Simulation summary

When Ru7Co3 (P-6m2) is calculated with r2SCAN+rVV10, the density of states within about 0.4 eV of the Fermi level is 0.904 states/eV per atom, the spin polarisation near the Fermi level is -11.35 % and the largest spin moment on one atom is 1.751 μB.